Simulation summary

Formula	Functional	Remark	Result
1L-ZrSe2/1L-PtSe2	r2SCAN+rVV10 with HSE06 band edges	this method failed a lab check: barrier for holes	hole barrier from PtSe2 into ZrSe2 0.0894 eV
1L-MgAl2S4/1L-SnS2	r2SCAN+rVV10 with HSE06 band edges	this method failed a lab check: barrier for holes	hole barrier from SnS2 into MgAl2S4 -1.44 eV
Mo0.75W0.25S2 on HfSe2	r2SCAN+rVV10 with HSE06 band edges	this method failed a lab check: barrier for holes	hole barrier from HfSe2 into Mo0.75W0.25S2 0.267 eV
1L-MoSe2/1L-WSSe	r2SCAN+rVV10 with HSE06 band edges	this method failed a lab check: barrier for holes	hole barrier from WSSe into MoSe2 0.385 eV
GaTe on WSeS	r2SCAN+rVV10 with HSE06 band edges	this method failed a lab check: barrier for holes	hole barrier from WSeS into GaTe -0.243 eV
1L-SrFI/1L-WSTe	r2SCAN+rVV10 with HSE06 band edges	this method failed a lab check: barrier for holes	hole barrier from WSTe into SrFI 2.62 eV
1L-GaS/1L-Mo0.5W0.5Se2	r2SCAN+rVV10 with HSE06 band edges	this method failed a lab check: barrier for holes	hole barrier from Mo0.5W0.5Se2 into GaS 1.37 eV
1L-MgI2/1L-MoTe2	r2SCAN+rVV10 with HSE06 band edges	this method failed a lab check: barrier for holes	hole barrier from MoTe2 into MgI2 1.72 eV
1L-SnO/1L-In2Se3-oct	r2SCAN+rVV10 with HSE06 band edges	this method failed a lab check: barrier for holes	hole barrier from In2Se3-oct into SnO -0.556 eV
1L-PtSeS/1L-MoS2	r2SCAN+rVV10 with HSE06 band edges	this method failed a lab check: barrier for holes	hole barrier from MoS2 into PtSeS 0.449 eV
1L-MoSi2N4/1L-HgI2	r2SCAN+rVV10 with HSE06 band edges	this method failed a lab check: barrier for holes	hole barrier from HgI2 into MoSi2N4 -0.512 eV
1L-PtTeSe/1L-Sb2Te2Se	r2SCAN+rVV10 with HSE06 band edges	this method failed a lab check: barrier for holes	hole barrier from Sb2Te2Se into PtTeSe 0.302 eV
Mo0.5W0.5S2 on WSeTe	r2SCAN+rVV10 with HSE06 band edges	this method failed a lab check: barrier for holes	hole barrier from WSeTe into Mo0.5W0.5S2 1.34 eV
1L-CH/1L-Mo0.25W0.75Se2	r2SCAN+rVV10 with HSE06 band edges	this method failed a lab check: barrier for holes	hole barrier from Mo0.25W0.75Se2 into CH 0.0508 eV
1L-LaOCl/1L-phosphorene	r2SCAN+rVV10 with HSE06 band edges	this method failed a lab check: barrier for holes	hole barrier from phosphorene into LaOCl 2.67 eV
1L-In2Se3-tet/1L-CdI2	r2SCAN+rVV10 with HSE06 band edges	this method failed a lab check: barrier for holes	hole barrier from CdI2 into In2Se3-tet -1.17 eV
ZrS2 on ZrSe2	r2SCAN+rVV10 with HSE06 band edges	this method failed a lab check: barrier for holes	hole barrier from ZrSe2 into ZrS2 0.990 eV
1L-LaOBr/1L-HgI2	r2SCAN+rVV10 with HSE06 band edges	this method failed a lab check: barrier for holes	hole barrier from HgI2 into LaOBr 1.43 eV
1L-PtS2/1L-HfNCl	r2SCAN+rVV10 with HSE06 band edges	this method failed a lab check: barrier for holes	hole barrier from HfNCl into PtS2 -0.575 eV
1L-phosphorene/1L-PtTeS	r2SCAN+rVV10 with HSE06 band edges	unreliable, as it has next to no gap; this method failed a lab check: barrier for holes	hole barrier from PtTeS into phosphorene -0.838 eV
1L-CaFI/1L-phosphorene	r2SCAN+rVV10 with HSE06 band edges	this method failed a lab check: barrier for holes	hole barrier from phosphorene into CaFI 1.66 eV
1L-Bi2Te3/1L-ZrSe3	r2SCAN+rVV10 with HSE06 band edges	this method failed a lab check: barrier for holes	hole barrier from ZrSe3 into Bi2Te3 -0.158 eV
1L-WSeS/1L-MoTeS	r2SCAN+rVV10 with HSE06 band edges	this method failed a lab check: barrier for holes	hole barrier from MoTeS into WSeS -0.312 eV
1L-Mo0.75W0.25Se2/1L-ZrSSe	r2SCAN+rVV10 with HSE06 band edges	this method failed a lab check: barrier for holes	hole barrier from ZrSSe into Mo0.75W0.25Se2 -0.737 eV
1L-CaI2/1L-MoTeSe	r2SCAN+rVV10 with HSE06 band edges	this method failed a lab check: barrier for holes	hole barrier from MoTeSe into CaI2 1.33 eV
1L-CdCl2/1L-PtSTe	r2SCAN+rVV10 with HSE06 band edges	this method failed a lab check: barrier for holes	hole barrier from PtSTe into CdCl2 3.97 eV
SnO on PbFI	r2SCAN+rVV10 with HSE06 band edges	this method failed a lab check: barrier for holes	hole barrier from PbFI into SnO -0.866 eV
1L-PtTeS/1L-BiClTe	r2SCAN+rVV10 with HSE06 band edges	this method failed a lab check: barrier for holes	hole barrier from BiClTe into PtTeS 0.357 eV
1L-SnS/1L-HgI2	r2SCAN+rVV10 with HSE06 band edges	this method failed a lab check: barrier for holes	hole barrier from HgI2 into SnS -1.30 eV
1L-WSe2/1L-MoS2	r2SCAN+rVV10 with HSE06 band edges	this method failed a lab check: barrier for holes	hole barrier from MoS2 into WSe2 -0.993 eV
1L-ZnPS3/1L-In2Se3-up	r2SCAN+rVV10 with HSE06 band edges	this method failed a lab check: barrier for holes	hole barrier from In2Se3-up into ZnPS3 -0.107 eV
MoSeS on HfNCl	r2SCAN+rVV10 with HSE06 band edges	this method failed a lab check: barrier for holes	hole barrier from HfNCl into MoSeS -1.17 eV